First-principles data

Compound, Space group, Case, Functional, Remark, Result
clean RuAl(110), -, "surface Al atom (bonded to 6 Ru and 3 Al, and to C and Co of the adsorbate; 0.1 Å below the adsorbate-free surface's top heavy atom) beside reacted Co(CO)3(NO) (split into C2CoNO3 (on Al and Ru) and CO (on Ru)), θ = 1.00 nm⁻²", RPBE ΔSCF on r2SCAN+rVV10 geometries, "its lab check passed, but had no case like this; its calibration, in a metal, may not carry over; other products may be lower", binding energy E_b of the aluminum 2p3/2 level with respect to the Fermi energy after calibration to one experimental line 72.11 eV
ZrC, Fm-3m, cleavage on the (100) plane, r2SCAN, this method missed its lab check; leaves out plastic flow and lattice trapping, "lowest mode-I Griffith critical stress intensity K_G among all crack-front directions 1.21 MPa m^0.5; mode I critical stress intensity factor from the Griffith criterion, maximized over crack-front directions 1.22 MPa m^0.5"
a free-standing (011) film of 8 cation layers cut from antipolar orthorhombic (Pbca) ZrO2, -, "indexed on a 10.1 × 5.3 × 5.1 Å cell, with 6 H2O taken up on each face per 74 Å² cell", r2SCAN+rVV10, not checked against measurements, "bulk-referenced out-of-plane strain between cation planes 1 and 2 (labeled from the surface, two-face average) -2.5 %; bulk-referenced out-of-plane strain between cation planes 2 and 3 (labeled from the surface, two-face average) 1.6 %; bulk-referenced out-of-plane strain between cation planes 3 and 4 (labeled from the surface, two-face average) -0.6 %; bulk-referenced out-of-plane strain between cation planes 4 and 5 (labeled from the surface, two-face average) 0.5 %"
the reaction cyclo[C(O)CH2CHCHCHCHCHCH]* + O* → cyclo[C(O)CHCHCHCHCHCHCH]* + OH* on Cu(111), -, -, harmonic transition-state theory on optB88-vdW//rev-vdW-DF2, the same calculation in rev-vdW-DF2 missed its lab check on barriers, "log10 of the site-normalized forward rate constant in s⁻¹ at unit coverages, 200 °C 6.6; log10 of the site-normalized forward rate constant in s⁻¹ at unit coverages, 300 °C 7.8; log10 of the site-normalized forward rate constant in s⁻¹ at unit coverages, 400 °C 8.6; log10(k_rev/s⁻¹) at 300 °C, per site at unit coverages 4.3"
Fe(C2H4)(CO)2⁻ + CO⁺ ion-pair channel of gas-phase Fe(C2H4)(CO)3 under electron impact, -, -, ωB97M-V//ωB97X-D3(BJ), not checked against measurements; a ground state's spin is unsure; spin-contaminated, thermochemical threshold at 0 K 13.89 eV
the aqueous cleavage of the Si-H bond of SiH(SiH3)2-H (a cluster model of silicon) by two HF, -, "3 further explicit waters, etchant at 1 mol/L, its parts already together, associative path", DLPNO-CCSD(T)/CBS//B3LYP-D4 plus ωB97M-V/SMD solvation, this method missed its lab check; the change with temperature is unreliable, log10 of the Eyring rate constant per bond (s⁻¹) at 80 °C and 1 M preassociated etchant -4.7
"vacancy-compensated Cr-doped Pca2₁ ZrO2, Cr on 18.8% of cation sites and vacancies on 4.69% of O sites", -, "stress-free, one Zr26Cr6O61 SQS, monodomain, 1 = long axis, 3 = polarization direction with fluorite as the nonpolar reference", HSE06, not checked against measurements; the polar phase is strongly distorted, "piezoelectric coefficient d33 -7.9 pm/V; piezoelectric coefficient d31 -4.0 pm/V; piezoelectric coefficient d32 -2.0 pm/V; piezoelectric coefficient d15 -2.8 pm/V; piezoelectric coefficient d24 2.0 pm/V; d33,f of a substrate-clamped film along the c axis -8.50 pm/V"
gaseous Mg(O2CH)2, -, name: bis(formato)magnesium, ωB97M-V//ωB97X-D3(BJ), the ion is at best metastable, contribution of magnesium 3s atomic orbitals to the molecular orbital holding the excess electron in the relaxed anion 54 %; contribution of oxygen 2p atomic orbitals to the molecular orbital holding the excess electron in the relaxed anion 6 %; added-electron orbital character not attributable to occupied free-atom shells (geometry-optimized anion) 36 %; rms radius of the anion orbital holding the extra electron after geometry relaxation 2.5 Å
O vacancy capturing one H in amorphous In-Zn-O (In:Zn = 2:1), -, "per-site values, averaged", HSE06 + transition-state theory with r2SCAN prefactors, a learned potential made the glass; not checked against measurements; in r2SCAN it would probably ionise first at some sites, "log10 of the jump rate in Hz at 100 °C, lowest-barrier H hop between metal neighbours, charge state +1 -2.9; log10 of the jump rate in Hz at 250 °C, lowest-barrier H hop between metal neighbours, charge state +1 1.8; log10 of the jump rate in Hz at 400 °C, lowest-barrier H hop between metal neighbours, charge state +1 4.4"
gas-phase reaction Si(OCH3)3(CH2CH2CH3) + HOSiH2OSiH2OH → Si(OCH3)2(CH2CH2CH3)(OSiH2OSiH2OH) + CH3OH, -, path: proton relay through the neighboring OH; second reactant: a molecular model of a pair of neighbouring silanols; surface modeled: silica, ωB97M-V//ωB97X-D3(BJ), not checked against measurements; the direct proton transfer may be lower, "Δ‡H at 298 K (singlet PES, referenced to separated reactants) 69.0 kJ mol⁻¹"
"Mo (110) surface, no adsorbates", -, "etch step NF3(g) → F (on 3 Mo) + NF2 (on 1 Mo) (NF3 breaking its N-F bond), 1.12 nm² surface cell", r2SCAN+rVV10, -, "fluorine-nitrogen distance in the transition-state geometry, for the bond that breaks 1.52 Å; lower bound on the imaginary frequency of the transition state 387 cm-1"
the reaction TiBr4* + Si* → TiBr3* + SiBr* on Si-terminated C54-TiSi2(111), -, -, harmonic transition-state theory on r2SCAN+rVV10//rev-vdW-DF2, "the same calculation in rev-vdW-DF2 missed its lab check on barriers; the barrier may be too low, as DFT didn't follow the whole path", "log10(k_rev/s⁻¹) at 300 °C, per site at unit coverages 7.5"
pair of neutral Xe and Hf atoms in vacuum, -, "lowest potential curve found, separated-atom asymptote set to zero", scalar-relativistic CCSD(T), "not checked against measurements; lacks spin-orbit coupling, which matters here", potential energy of interaction with the atoms 2 Å apart 8.457 eV; potential energy of interaction with the atoms 2.2 Å apart 4.250 eV; potential energy of interaction with the atoms 2.4 Å apart 2.107 eV; potential energy of interaction with the atoms 2.6 Å apart 1.067 eV; potential energy of interaction with the atoms 2.8 Å apart 0.573 eV; potential energy of interaction with the atoms 3 Å apart 0.332 eV
wurtzite ZnO, -, "Er replacing Zn, defect charge of +1", PBEsol (partly with r2SCAN force constants) + T-matrix, not checked against measurements; the defect's scattering is probably a little low; a weak resonance can come from the cell's size, frequency of resonant phonon scattering 1.3 THz
bare monoclinic HfO2(-111), -, "N atom (in C4H12NSi; bonded to H, C and Si, and to Hf of the surface) of reacted SiH2(NHtBu)2 (split into C4H12NSi (on Hf and O) and C4H10N (on Hf)), coverage 0.76 per nm²", r2SCAN on r2SCAN+rVV10 geometries, other products may be lower, "Bader effective charge of nitrogen in the ground state -1.56 e; N Bader charge (core-hole state, incl. hole charge) -1.38 e; adsorbate Bader electron gain in the core-hole state (overstates charge transfer) 0.18"
electron-impact dissociative attachment of TaHCl gas forming TaCl and H⁻, -, -, PBE0-D3(BJ)//ωB97X-D3(BJ), "not checked against measurements; includes a large, rough spin-orbit shift; a ground state's spin is unsure", thermochemical threshold at 0 K 2.43 eV
amorphous SiO2 with 4.1 OH per nm², -, "reaction O-[C3H9Si]* + Hf(OiPr)4 → O-Hf(OiPr)3* + [C3H9Si]OiPr (Hf(OiPr)4 = tetraisopropoxohafnium) at a full inhibitor layer of (dimethylamino)trimethylsilane (bound by SiMe3(NMe2) + H* → SiC3H9* + C2H7N; 2.8 per nm²), 1.45 nm² cell", ωB97M-V//r2SCAN+rVV10, not checked against measurements; one patch of a glass that a learned potential made; the separated products may be too high; the slab has a lower form, ΔE_r for non-interacting reactants going to non-interacting products -0.40 eV
wurtzite AlN, "P63mc, #186", "B replacing N, q = +4, B relaxed into a vacancy–B_i-like complex, phonon–electron scattering omitted, n_def = 1 × 10^20 cm^-3, directional avg.", r2SCAN + T-matrix and Boltzmann transport, this method missed its lab check on dopants that give free carriers; the defect's scattering is probably a little low, lattice thermal conductivity at 300 K with a boundary scattering length of 20 nm 21.7 W m-1 K-1; lattice thermal conductivity at 300 K with a boundary scattering length of 100 nm 37.5 W m-1 K-1; lattice thermal conductivity at 300 K with a boundary scattering length of 1000 nm 61.1 W m-1 K-1
pair of neutral F and Sc atoms in vacuum, -, "lowest electronic state found, classical scattering, repulsive part of the potential, vs. center-of-mass energy", scalar-relativistic ωB97M-V, not checked against measurements, MTCS at 100 eV 2.19 Å²; MTCS at 300 eV 1.27 Å²; MTCS at 1000 eV 0.613 Å²; MTCS at 3000 eV 0.249 Å²
a regular O atom near the interface of amorphous Al2O3 on amorphous In3GaZn2O8, -, "4.2 Å into the amorphous In3GaZn2O8 from interface 2, total charge +1, reaction: O-H → H on another O, sought towards the channel's middle", r2SCAN + transition-state theory with a kT/h prefactor, one path at one site in one model; the products have a lower arrangement; not checked against measurements, log10 of the ZPE-corrected reverse rate constant in s⁻¹ at 125 °C 9.2; log10 of the ZPE-corrected reverse rate constant in s⁻¹ at 400 °C 11.0
the gas-phase ion-pair formation e⁻ + TaOI2 → TaI2⁺ + O⁻ + e⁻, -, -, CCSD(T)//ωB97X-D3(BJ), not checked against measurements, thermochemical threshold at 0 K 14.18 eV
zinc-blende AlAs, F-43m, "interstitial Li, in the lowest form on its migration path", r2SCAN, not checked against measurements, "elastic dipole P at charge +1, Fermi level at the valence band maximum, with P_ij = P δ_ij (positive for expansion of the host) 3.3 eV"
InP (F-43m) with a substitutional oxygen concentration of 1.2×10²¹ cm⁻³ (6.25% of the phosphorus sublattice), -, "non-SOC calculation, ordered array of charge-neutral dopants, undoped r2SCAN+rVV10 cell parameters", r2SCAN, not checked against measurements; its carriers are neither clearly free nor bound, theoretical VBM-referenced mean energy of the in-gap impurity band (IB) 1.13 eV; theoretical E_min − E_VBM for the impurity band in the gap 0.23 eV; theoretical in-gap impurity band maximum above the valence band edge 1.28 eV; in-gap impurity band (IB) occupancy 50 %; fraction of the in-gap impurity band localized on O 6 %; fraction of the in-gap impurity band localized on the nearest neighbors of O 39 %
"H2S on Si0.5Ge0.5(100) where every dimer has OH on its Si atom and H on its Ge atom, these alternating sides along the row", -, "non-dissociative adsorption, θ = 0.82 nm⁻²", RPA@PBEsol//r2SCAN+rVV10, not checked against measurements; one random arrangement of the alloy, "electronic adsorption energy ΔE_ads, exothermic negative -0.35 eV"
pair of neutral Si and Ti atoms in vacuum, -, "lowest potential curve found, separated-atom asymptote set to zero", scalar-relativistic Hartree-Fock, not checked against measurements, potential energy of interaction with the atoms 1.6 Å apart 7.016 eV; potential energy of interaction with the atoms 1.8 Å apart 3.473 eV; potential energy of interaction with the atoms 2 Å apart 1.424 eV
gaseous CoFCl2, -, name: dichlorofluorocobalt, ωB97M-V without VV10//ωB97X-D3(BJ), not checked against measurements, mean static electronic polarisability 9.37 Å³
gas-phase ion-pair formation e⁻ + Zn(acac)2 → Zn(acac)⁺ + acac⁻ + e⁻, -, acac: acetylacetonato, r2SCAN-D4//ωB97X-D3(BJ), not checked against measurements, thermochemical threshold at 0 K 8.41 eV
isolated Mo adatom on W(110) whose top layer contains Cr at a fraction of 1/4, -, -, PBEsol, the added element's arrangement is assumed, "nearest-neighbor W distance at the saddle point of the minimum-barrier hop 2.36 Å; Δz from the clean surface's topmost atom, at the saddle point of the hop with the lowest activation energy 1.87 Å; Bader charge at the saddle point for the most favorable hop -0.05 e; magnitude of the adatom's Hirshfeld spin moment at the transition state of the lowest-barrier hop 0.00 μB"
N2H4* + F* -> NH2NH* + HF* on Ru (0001), -, -, rev-vdW-DF2, not checked against measurements, ΔE_rxn (species adsorbed separately) 0.05 eV
pair of neutral Mo and Rh atoms in vacuum, -, "lowest potential curve found, separated-atom asymptote set to zero", scalar-relativistic MP2, not checked against measurements, potential energy of interaction with the atoms 1.1 Å apart 109.4 eV; potential energy of interaction with the atoms 1.2 Å apart 64.08 eV; potential energy of interaction with the atoms 1.3 Å apart 36.18 eV
"loss of one H atom from adsorbed CH3CCHC to the Rh(111) surface, leaving CH2CCHC* and H*", -, -, harmonic transition-state theory on r2SCAN+rVV10//rev-vdW-DF2, the same calculation in rev-vdW-DF2 missed its lab check on barriers; the slab's lower magnetic state isn't used, "log10 of the rate constant of the forward reaction in s⁻¹ at 200 °C 9.3; log10 of the rate constant of the forward reaction in s⁻¹ at 300 °C 9.9; log10 of the rate constant of the forward reaction in s⁻¹ at 400 °C 10.3; log10(k_rev/s⁻¹) at 300 °C, per site at unit coverages 7.1"
"Cl-terminated Si(100)-(2×1), one Cl per surface dimer atom", -, "reaction Cl* + Si2H6 → H* + SiH2(SiH3)Cl, 1.18 nm² supercell", optB88-vdW//r2SCAN+rVV10, "r2SCAN+rVV10 missed its lab check on barriers; a lower, reacted state exists", surface reaction barrier starting from the adsorbed state 1.48 eV